Calculated properties

Formula, Space group, Method, Remark, SrZn₅–SrPd₅ mixing energy (P6/mmm endmembers as reference) [meV/atom]
SrZn₂Pd₃, P6/mmm, r²SCAN+SOC, doubtful: the cell and its end members may not have kept one structure, -352.7